r2SCAN+rVV10 gives Sb-121 Moessbauer spectrometry of Ti2SbS6 [C2/m, monoclinic] a Sb isomer shift relative to InSb of -1.06 mm/s, an eQV_zz(Sb) of -1.04 mm/s, a Vzz at the Sb nucleus of 2.37 ×10²¹ V/m² and a ηQ(Sb) of 0.32. r²SCAN predicts that TlSr2Si2 [Cmmm, orthorhombic] has a C_abs/V of a small sphere in water (400–700 nm) of 19 μm²/μm³ and a C_abs/V of a small sphere in water (700–1350 nm) of 12 μm²/μm³.